Calculated properties

| crystal | symmetry | theory | result |
|---|---|---|---|
| K3PdH3 | P4/mmm | evGW0 | theoretical Eg 2.29 eV |
| Pt2AgIn | I4/mmm | DFT-r2SCAN | signed distance to the hull of all other phases (positive above) 19 meV/atom; electronic density of states at the Fermi level N(EF) 0.26 per eV per atom |
| WB2Se2S2 | P-6m2 | rev-vdW-DF2 | magnetic moment 0.00 μ_B/atom |
| Ti3Ni16Ru4P6 | Cm | DFT-r2SCAN | rms group velocity of electrons at the Fermi energy 1.00 10⁵ m/s |
| NbS2Cl2 | C2/m | vdW-DF3-opt2 | ΔHf -1.20 eV atom⁻¹ |
| Ca2YbAl2H2 | I4/mmm | DFT-PBE | cell volume per atom 20.1 A^3/atom |
| Ag5Ge | R32 | DFT-PBEsol | cell volume per atom 16.7 A^3/atom |
| CsScBr3 | P63/mmc | r2SCAN+rVV10, from the optical spectrum | ωp,intra 1.99 eV |